r2SCAN predicts that orthorhombic calcium tellurate (#60) has a ΔE_f of -2.0 eV atom⁻¹. r2SCAN gives rhombohedral Sc2ZrP2H2 (#166) a ΔE_f of -1.2 eV atom⁻¹. r2SCAN predicts that tetragonal BaTeS2 (#113) has a ΔE_f of -1.3 eV atom⁻¹. r2SCAN gives Au3Cd5 (I4/mcm) a ΔE_f of -0.2 eV atom⁻¹. r2SCAN gives trigonal technetium iridium carbide Tc2Ir7C (#156) a ΔE_f of 0.0 eV atom⁻¹. r²SCAN+rVV10 gives triclinic SiP3OF2 (#1) a ΔE_f of -1.8 eV atom⁻¹. r2SCAN gives tetragonal scandium titanium iridium phosphide ScTiIr5P2 (#123) a ΔE_f of -1.0 eV atom⁻¹. r²SCAN+rVV10 predicts that tetragonal cesium potassium titanium oxide Cs2K2TiO4 (#121) has a ΔE_f of -2.2 eV atom⁻¹. r2SCAN predicts that NaNdO2 (I41/amd) has a ΔE_f of -2.9 eV atom⁻¹. r²SCAN+rVV10 gives monoclinic NaSr2SbS4 (#8) a ΔE_f of -1.6 eV atom⁻¹. PBEsol predicts that trigonal rubidium silver rhodium iodide Rb2AgRhI6 (#164) has a ΔE_f of -0.7 eV atom⁻¹. r2SCAN gives Mn2Ga2S5 (P-3m1) a ΔE_f of -0.9 eV atom⁻¹. r²SCAN+rVV10 gives orthorhombic silver calcium oxide AgCaO2 (#67) a ΔE_f of -1.8 eV atom⁻¹. r2SCAN gives triclinic potassium peroxydicarbonate (#2) a ΔE_f of -1.5 eV atom⁻¹. HSE06 gives KMgN (P4/nmm) a ΔE_f of -0.2 eV atom⁻¹. r²SCAN+rVV10 gives tetragonal Ag4SbSe4Br (#82) a ΔE_f of -0.2 eV atom⁻¹.